First-principles data

Ti2AgCuAl2 (P-6m2) by r2SCAN+SOC -> formation energy -0.23 eV per atom
MgLu3C (Pm-3m) by LAK -> mean atomic volume 23.0 Å^3/atom